- zirconium tungsten aluminum carbide (ZrWAlC) (space group P-6m2), P = 8 GPa: GGA-PBEsol mean atomic volume 14.2 A^3/atom
- MgPbO2, sheet, -1.5% biaxial strain in its plane: PBE0@PBE calculated direct band gap 5.061 eV